DFT results

formula, case, theory, remark, result
O-enriched TiN(001)/monoclinic HfO2(010)/TiN(001) heterostructure (O excess of 7.5 nm⁻²), O atom (bonded to 4 Hf at 2.13 to 2.37 Å; 2.0 Å from the defect's centre; 4.5 Å into the monoclinic HfO2(010) from the electrode's outer plane) at an O vacancy (4.4 Å into the monoclinic HfO2(010) from the electrode's outer plane) in a stack, r2SCAN ΔSCF, atoms' shifts narrowly missed their lab check; one small model of the interface; the shift's zero is unsure by a few tenths of an eV, "BE(O 1s) − mean BE(O 1s in defect-free monoclinic HfO2(010), 3–5.5 Å from the metal) 0.85 eV"
adsorbate-free Cu(111), "O atom (bonded to C, and to Cu of the surface) of intact adsorbed HCOOH, at a coverage of 1.14/nm²", r2SCAN ΔSCF on r2SCAN+rVV10 geometries, not checked against measurements, "O 1s BE shift (after adding the work function of the surface without adsorbates, reference: O attached to C in HCOOH vapor) -1.75 eV; initial-state part of BE(O 1s) + Φ(adsorbate-free surface) − BE(1s of C-bonded O in HCOOH gas) 1.59 eV; O 1s core-level shift minus its initial-state part, both relative to O bonded to C in gas-phase HCOOH and with the adsorbate-free surface work function added -3.34 eV"